{"compound": "monoclinic Ti2SnS4Te2", "space_group": "Cm, No. 8", "method": "optB88-vdW", "calculated energy gap [eV]": 0.00}
{"compound": "orthorhombic thallium manganese chloride (TlMnCl3)", "space_group": "Pnma, No. 62", "method": "PBEsol+DMFT", "calculated energy gap [eV]": 3.33}
{"compound": "tetragonal Ti5Ru intermetallic", "space_group": "P4/mmm, No. 123", "system": "(110) face, 6.4 Å thick layer", "method": "r2SCAN", "calculated energy gap [eV]": 0.00}
{"compound": "tetragonal AgCuAl2S4 (silver copper aluminum sulfide)", "space_group": "I-42m, No. 121", "system": "(100) face, 5.3 Å thick layer", "method": "r²SCAN+D3(BJ)-ATM", "calculated energy gap [eV]": 1.10}